Simulation summary

[MACE-MPA-0+D3(BJ) (machine-learned potential)] Sn2Pt2S5Se3 in Pm, Sb substituting for S (SbS) (site 2 of 5), 1 in every 10 substituted: energy of substitution = 0.97 eV
[PBEsol] (101)-oriented tetragonal scheelite bismuth orthovanadate surface, 4.7-Å-thick slab: theoretical bandgap energy = 3.07 eV
[r2SCAN] Y2PdGa2 in C2/m: formation enthalpy = -0.87 eV per atom
[HSE06] InGa4As2Sb3 in R3m, P substituting for Sb (PSb) (site 3 of 3), 1 in every 9 substituted (remark: doubtful: it includes the strain energy of another functional's geometry): energy of substitution = -0.26 eV
[HSE03] TiRh2, (010) thin film, thickness ≈ 12 Å, Hf substituted for the outermost Ti: theoretical bandgap energy = 0.00 eV
[HLE16] (11-20)-oriented LiBa2CuP2 surface in P-6m2, 6.4-Å-thick slab: VBM depth below vacuum = 3.39 eV
[rVV10] RhMn2NiSe8 in C2/m (remark: not the ground state): mean atomic volume = 20.5 Å³/atom
[HSE06] Sc2CoAs in Amm2, Zn substituting for As, 1 in 6: energy of substitution = 3.06 eV
[HSE06] stannite copper cadmium tin selenide, Ge substituting for Sn (GeSn), 1 in every 4 substituted (remark: doubtful: it includes the strain energy of another functional's geometry): energy of substitution = 0.29 eV
[r2SCAN] (100)-oriented V5Cr surface in Cmmm, 6.2-Å-thick slab: mean distance to the closest neighbouring atom = 2.468 Å, slab thickness between the outermost nuclei = 4.006 Å, shortest interatomic distance = 2.413 Å
[HSE06] Li2PdSb in F-43m, neutral Li antisite on the Sb site (LiSb), 32-site supercell: N(E) within ~0.4 eV of E_F = 0.266 states/eV per atom
[HISS] (001)-oriented rock-salt thorium nitride surface in Fm-3m, 12.8-Å-thick slab: N(E) within ~0.2 eV of E_F = 0.364 states/eV per atom
[r2SCAN] CuSn2, (001) thin film, thickness ≈ 12 Å, Sb substituted for the outermost Sn (remark: doubtful): workfunction = 4.44 eV
[rMS-RPBEl] In4Al2As5Sb in P3m1, neutral In antisite on the As site (InAs) (site 1 of 5), 36-site supercell (remark: doubtful: the moment doesn't fit the electron count, so bands are partly filled on this k-mesh): total magnetization of the cell = 1.111 Bohr magnetons, maximum spin magnetic moment on a single atom = 0.155 Bohr magnetons
[MACE-MPA-0 (machine-learned potential)] Ta3Nb2Au in P4/mmm, neutral Au-site vacancy (VAu), 24-atom supercell, referenced to the pure elements: defect formation energy = 2.34 eV
[PBEsol] (010)-oriented GaAl2P3 surface in Cmc2_1, 10.0-Å-thick slab: surface formation energy = 0.86 J m⁻²
[PBEsol] Si2GeSn in Ama2: mean atomic volume = 24.0 Å³/atom
[r2SCAN] Ca5AuZn4 in P4/mmm, Sr substituting for Ca (site 2 of 3), 10% Sr: unit-cell edge length a = 3.661 Å, lattice parameter c = 18.37 Å, average bond length at the dopant site (8 nearest neighbors) = 3.246 Å, volumetric strain based on volume per atom = 1.576 %
[DD-PBE0] rock-salt lead(II) telluride, Mn substituting for Pb (MnPb), 1 in every 16 substituted: total magnetization of the cell = 5 Bohr magnetons, maximum spin magnetic moment on a single atom = 4.351 Bohr magnetons
[PBEsol] (100)-oriented MgGaNO surface in Pca2_1, 11.2-Å-thick slab: electron affinity χ = 3.44 eV
[HSE06] ZrPt3Se5Te3 in P3m1, I substituting for Se (site 5 of 5), 1 in 15: N(E) within ~0.4 eV of E_F = 0.283 states/eV per atom
[HSE06] CsCl2 in I4/mmm, K substituting for Cs (KCs), 1 in every 10 substituted: energy of substitution = 0.15 eV
[r2SCAN] Pd5AuInBi in Immm: density = 12.82 g/cc, mean distance to the closest neighbouring atom = 2.870 Å, avg. distance from In to its 12 NNs = 2.890 Å, avg. distance from Bi to its 12 NNs = 2.890 Å
[PBEsol] (10-11)-oriented Fe3SnGe surface in R-3m, 17.0-Å-thick slab: mean distance to the closest neighbouring atom = 2.473 Å, slab thickness between the outermost nuclei = 15.94 Å, shortest interatomic distance = 2.361 Å